Computed values

Crystal & Space group & Case & Theory & Surface energy [J/m2] \\
\hline
tetragonal Fe1 Ni3 & I4/mmm, no. 139 & (100) facet, film thickness 5.3 Å & PET-OMat-S (machine-learned potential) & 2.47 \\